DFT results

[optB88-vdW] InBiS [C2/m], sheet, 2 layers: directionally averaged hole effective mass (harmonic mean) = 0.159 m₀
[HSE06+D3(BJ)] trigonal Ga1 Hg3 I3 In2 Te3 [P31m]: directionally averaged hole effective mass (harmonic mean) = 0.305 m₀, polycrystalline shear modulus in the Voigt-Reuss-Hill approximation = 13.52 GPa, Hill-averaged Young's modulus = 34.44 GPa, ω_max(Γ) of the simulation cell = 242.7 cm-1, mixing enthalpy with respect to P3m1 HgGaTeI and P3m1 HgInTeI = 0.586 meV per atom, isotropic Poisson ratio (VRH) = 0.274
[PBEsol] monoclinic La10 N2 O4 S1 Se7 [Cm]: directionally averaged hole effective mass (harmonic mean) = 2.049 m₀, mixing enthalpy with respect to C2/m La5NO2S4 and C2/m La5NO2Se4 = -5.149 meV per atom
[mBEEF] Fr2Zn2Te3 [C2/m] (remark: doubtful): directionally averaged hole effective mass (harmonic mean) = 1.044 m₀